Computed values

Co5Ga6 in Immm was studied in DFT-PBEsol, where its volume equals 12.2 Å³ per atom.

a (110)-oriented Ca3Pt2Si2 surface in Pbcm was studied in DFT-r2SCAN, where its work function equals 3.11 eV.

TmIn3Al8P12 in P1 was studied in DFT-r2SCAN, where its formation energy equals -0.67 eV per atom.

Within r2SCAN+rVV10, YAlSi in I4_1md (nonmagnetic calculation) is found to have a density of 3.95 g/cm³, a cohesive energy of 4.98 eV/atom and a states at Fermi level of 0.067 per eV per atom.

La3Sn in Pm-3m was studied in DFT-r2SCAN, where its density equals 6.91 g/cm³, its energy above competing phases equals -1 meV/atom, its cohesive energy equals 4.31 eV/atom and its states at Fermi level equals 1.27 per eV per atom.

Within r2SCAN+rVV10, a (101)-oriented C54 TiGe2 surface in Fddd is found to have a work function of 4.37 eV.

Within DFT-r2SCAN, MgRh6SiAs3 in P-6m2 is found to have a formation energy of -0.68 eV per atom.

Within DFT-r2SCAN, Heusler ScPt2Al is found to have a formation energy of -1.18 eV per atom.

A neutral Cu vacancy in K2CuAsSe4 in Fddd was studied in DFT-r2SCAN, where its change of the net moment by a vacancy equals 0.94 μB.

Within DFT-r2SCAN, a (112)-oriented LaNiAl6 surface in P4/mmm (nonmagnetic calculation) is found to have a surface energy of 1.31 J/m².

Within HSEsol, CaAl2Sb2O7 in R32 is found to have a computed band gap of 4.21 eV.

BaLaAuS3 in Pnma was studied in DFT-r2SCAN, where its volume equals 29.2 Å³ per atom.